Calculations on TiMo2TaSe8 (Pmm2) with r2SCAN meta-GGA yield a DOS within ~0.4 eV of E_F of 0.541 states/eV per atom. Calculations on a N-for-C substitution (next to 6 Zr) in HfZr3Al2C2 (#156) (1-in-8 replacement) with BEEF-vdW yield a DOS within ~0.4 eV of E_F of 0.359 states/eV per atom. With DFT (PBEsol), we obtain for Hf substituting for La in LaYZnAl (F-43m) (1 in 8) a DOS within ~0.4 eV of E_F of 0.750 states/eV per atom. With r²SCAN+SOC, we obtain for an In-for-Al substitution in Pt4Pd3Al (#12) (1-in-4 replacement) a DOS within ~0.4 eV of E_F of 0.930 states/eV per atom. With HSE06 hybrid DFT, we obtain for a neutral W-site vacancy (next to 9 Al and 3 Cu) in W2AgCuAl8 (#149) (36-atom host supercell) a DOS within ~0.4 eV of E_F of 0.366 states/eV per atom. With DFT (PBEsol), we obtain for a Sc-for-Nb substitution in L12 NbRu3 (1-in-8 replacement) a DOS within ~0.4 eV of E_F of 1.148 states/eV per atom. With MS-B86bl, we obtain for Sn4SeS4 (#87) a DOS within ~0.4 eV of E_F of 0.382 states/eV per atom. Calculations on a C-for-Si substitution (site 1 of 7) in Sn4Ge5Si7 (#8) (1-in-14 replacement) with HSE06 hybrid DFT yield a DOS within ~0.4 eV of E_F of 0.038 states/eV per atom. Calculations on Si substituting for Ge in FeAl6Ge2 (P31m) (1 in 12) with HSE06 hybrid DFT (remark: doubtful: the cells may differ in a second way, such as a distortion that only some of them made, so their differences needn't come from the stated change) yield a DOS within ~0.4 eV of E_F of 0.190 states/eV per atom. Calculations on a neutral Zr vacancy in Zr3PtCu2Al3 (P31m) (27-atom cell) with rev-vdW-DF2 yield a DOS within ~0.4 eV of E_F of 0.654 states/eV per atom. With BEEF-vdW, we obtain for In substituting for Ta (next to 6 S) in TaWS3Se (P1) (1 in 4) (remark: doubtful: the cells may differ in a second way, such as a distortion that only some of them made, so their differences needn't come from the stated change) a DOS within ~0.4 eV of E_F of 0.439 states/eV per atom. Calculations on Ga substituting for Si (next to 3 Ge, 3 Mo, 2 Si and 1 Ta) in TaMo3Ge4Si4 (Pm) (12.5% Ga) with HSE06 hybrid DFT yield a DOS within ~0.4 eV of E_F of 0.221 states/eV per atom. With r2SCAN meta-GGA, we obtain for HfVZrCrN4 (#25) a DOS within ~0.4 eV of E_F of 0.283 states/eV per atom, a spin polarization P close to the Fermi level of 13.49 %, a VRH shear modulus G of 162.5 GPa, a Hill-averaged Young's modulus of 396.4 GPa, a highest spin moment of any atom of 2.550 Bohr magnetons and an isotropic Poisson ratio (VRH) of 0.220. With rVV10, we obtain for a Se-for-Te substitution (5-fold site) in TaCoTe2 (#14) (1-in-16 replacement) a DOS within ~0.4 eV of E_F of 0.765 states/eV per atom. With TM, we obtain for a Bi-for-Sn substitution (site 2 of 2) in HfNbSn2S8 (#156) (1-in-6 replacement) a DOS within ~0.4 eV of E_F of 0.248 states/eV per atom. Calculations on Re substituting for Ni in ZrNi2Si2 (I4/mmm) (1 in 10) with BEEF-vdW yield a DOS within ~0.4 eV of E_F of 0.544 states/eV per atom. With r2SCAN meta-GGA, we obtain for a Cd-for-Sb substitution (site 3 of 3) in La4Ni3Sb8 (#42) (1-in-16 replacement) a DOS within ~0.4 eV of E_F of 0.549 states/eV per atom. With optB88-vdW, we obtain for a neutral La-site vacancy (next to 2 As and 4 Se) in La8As3Se5 (#166) (32-atom host supercell) a DOS within ~0.4 eV of E_F of 0.459 states/eV per atom. With DFT (PBEsol), we obtain for a neutral interstitial Ar atom in Cr2GaSe4 (#227) (28-atom host supercell) a DOS within ~0.4 eV of E_F of 0.278 states/eV per atom, a spin polarization P close to the Fermi level of 18.00 %, a total magnetization of the cell of 24.25 Bohr magnetons and a highest spin moment of any atom of 2.995 Bohr magnetons. Calculations on a Pt-for-Pd substitution (site 4 of 5) in TaFePd14 (#123) (1-in-28 replacement) with r²SCAN+rVV10 yield a DOS within ~0.4 eV of E_F of 0.891 states/eV per atom, a spin polarization P close to the Fermi level of -14.22 %, a total magnetization of the cell of 9.518 Bohr magnetons and a highest spin moment of any atom of 3.604 Bohr magnetons. Calculations on a Cd-for-Au substitution (next to 7 Al) in CoAu3Al6 (#156) (1-in-12 replacement) with MS2 yield a DOS within ~0.4 eV of E_F of 0.255 states/eV per atom. With DFT (PBEsol), we obtain for Si substituting for Ge (next to 6 Pd and 3 Sc) in ScPdGe (P31m) (1 in 9) a DOS within ~0.4 eV of E_F of 0.550 states/eV per atom. With HSE06 hybrid DFT, we obtain for a neutral Ga-on-Rh antisite defect (site 3 of 3) in Y6Rh5Ga (#12) (24-atom host supercell) a DOS within ~0.4 eV of E_F of 0.438 states/eV per atom. Calculations on a La-for-Ta substitution in TaMoN (#129) (1-in-8 replacement) with HSE06 hybrid DFT yield a DOS within ~0.4 eV of E_F of 0.203 states/eV per atom.